Computed values

- gallium zinc oxide (amorphous, 1 Ga per 1 Zn), O atom (bonded to 2 Ga and 1 Zn; 2.82 Å from the defect) at interstitial H (charge +1; as a hydroxyl; nearest metals Ga at 2.4 Å, Zn at 2.6 Å, Zn at 2.9 Å, Ga at 3.2 Å and Zn at 3.2 Å): HSE06 on r²SCAN geometries (remark: such values missed their lab check; a learned potential made the glass; includes a lasting rearrangement of the glass) ¹⁷O quadrupole coupling constant (C_Q) 5.73 MHz
- amorphous InGaZnO_x (In/Ga/Zn molar ratio 2/1/3), O atom (of a hydroxyl; neighbours In at 2.20 Å (which has 6 O), In at 2.20 Å (5 O), In at 2.48 Å (4 O); H at 0.967 Å; 0.97 Å from the defect) at interstitial H (charge -1; as a hydroxyl; nearest metals In at 2.5 Å, In at 2.5 Å, Zn at 2.9 Å, In at 2.9 Å and Zn at 3.0 Å): LAK on r²SCAN geometries (remark: such values missed their lab check; a learned potential made the glass; metals trap two of the electrons, and in HSE06 such forms are almost never as stable as charge +1; includes a lasting rearrangement of the glass) ¹⁷O quadrupole coupling constant (C_Q) -7.48 MHz, EFG asymmetry parameter η 0.47
- indium gallium oxide (amorphous, 2 In per 1 Ga), O atom (bonded to 3 In and 1 Ga; 2.42 Å from the defect) at an O vacancy (charge +2; the missing O was bonded to 2 In and 2 Ga; nearest metals Ga at 2.3 Å, Ga at 2.3 Å, In at 2.4 Å, In at 2.4 Å and In at 3.6 Å): HSE06 on r²SCAN geometries (remark: such values missed their lab check; a learned potential made the glass) ¹⁷O quadrupole coupling constant (C_Q) -3.01 MHz
- gallium zinc oxide (amorphous, 5 Ga per 1 Zn), O atom (bonded to 4 Ga; 2.66 Å from the defect) at interstitial H (charge -1; as H on metal; nearest metals Ga at 1.7 Å, Ga at 1.9 Å, Ga at 2.7 Å, Ga at 3.3 Å and Ga at 3.4 Å): HSE06 on r²SCAN geometries (remark: such values missed their lab check; a learned potential made the glass; usually not the lowest form at this charge) ¹⁷O quadrupole coupling constant (C_Q) -2.90 MHz
- amorphous In-Ga-Zn oxide (In:Ga:Zn = 1:3:6), O atom (bonded to 1 In and 3 Zn; 3.34 Å from the defect) at interstitial H (charge -1; as a hydroxyl; nearest metals Ga at 2.5 Å, Zn at 2.7 Å, Ga at 2.8 Å, Zn at 2.9 Å and In at 2.9 Å): LAK on r²SCAN geometries (remark: such values missed their lab check; a learned potential made the glass; metals trap two of the electrons, and in HSE06 such forms are almost never as stable as charge +1; includes a lasting rearrangement of the glass) ¹⁷O quadrupole coupling constant (C_Q) -2.11 MHz
- indium zinc oxide (amorphous, 1 In per 2 Zn), O atom (bonded to 3 In and 1 Zn at 1.97 to 2.28 Å), undefected host, quenched structure no. 6: r²SCAN (remark: such values missed their lab check; a learned potential made the glass) ¹⁷O quadrupole coupling constant (C_Q) -2.18 MHz, EFG asymmetry parameter η 0.76
- indium zinc oxide (amorphous, 1 In per 1 Zn), O atom (bonded to 3 In and 1 Zn; 3.70 Å from the defect) at an O vacancy (charge +2; the missing O was bonded to 1 In and 2 Zn; nearest metals Zn at 2.1 Å, Zn at 2.1 Å, In at 2.5 Å, In at 3.4 Å and Zn at 3.5 Å): HSE06 on r²SCAN geometries (remark: such values missed their lab check; a learned potential made the glass) ¹⁷O quadrupole coupling constant (C_Q) 3.37 MHz
- amorphous InGaZnO_x (In/Ga/Zn molar ratio 2/3/1), O atom (bonded to 2 In and 2 Zn; 2.91 Å from the defect) at an O vacancy (charge 0; the missing O was bonded to 3 In; nearest metals In at 1.8 Å, In at 2.0 Å, In at 2.5 Å, Zn at 3.4 Å and Ga at 3.5 Å): LAK on r²SCAN geometries (remark: such values missed their lab check; a learned potential made the glass) ¹⁷O quadrupole coupling constant (C_Q) 2.47 MHz
- low-density amorphous structure of InGaZnO4 at 4.75 grams per cubic centimetre, O atom (bonded to 1 In, 1 Ga and 1 Zn; to 1 In, 1 Ga and 2 Zn without the defect; 1.49 Å from the defect) at an O vacancy with one H 4.3 Å away (charge +1; as H on metal; the missing O was bonded to 2 In and 1 Ga; the metals nearest to the vacant site are Ga at 1.9 Å, In at 2.4 Å, In at 2.9 Å, Zn at 3.3 Å and Zn at 4.0 Å): LAK on r²SCAN geometries (remark: such values missed their lab check; a learned potential made the glass) ¹⁷O quadrupole coupling constant (C_Q) 4.29 MHz
- amorphous In-Zn oxide (In:Zn = 1:3), O atom (bonded to 1 In and 3 Zn at 1.97 to 2.17 Å), defect-free, quenched sample 7: r²SCAN (remark: such values missed their lab check; a learned potential made the glass) ¹⁷O quadrupole coupling constant (C_Q) -3.79 MHz, EFG asymmetry parameter η 0.53
- gallium zinc oxide (amorphous, 2 Ga per 1 Zn), O atom (bonded to 2 Ga and 1 Zn; 1.63 Å from the defect) at an O vacancy with one H 3.4 Å away (charge +1; as H on metal; the missing O was bonded to 2 Ga and 1 Zn; the metals nearest to the vacant site are Ga at 1.7 Å, Ga at 2.0 Å, Zn at 2.1 Å, Ga at 3.3 Å and Zn at 3.4 Å): LAK on r²SCAN geometries (remark: such values missed their lab check; a learned potential made the glass) ¹⁷O quadrupole coupling constant (C_Q) 5.46 MHz
- indium zinc oxide (amorphous, 1 In per 5 Zn), O atom (bonded to 1 In and 3 Zn; 2.90 Å from the defect) at an O vacancy (charge +2; the missing O was bonded to 1 In and 3 Zn; nearest metals Zn at 1.7 Å, Zn at 1.9 Å, Zn at 2.5 Å, In at 2.7 Å and Zn at 3.3 Å): r²SCAN (remark: such values missed their lab check; a learned potential made the glass; includes a lasting rearrangement of the glass; the sign means little, as η is near 1) ¹⁷O quadrupole coupling constant (C_Q) 1.96 MHz, EFG asymmetry parameter η 0.90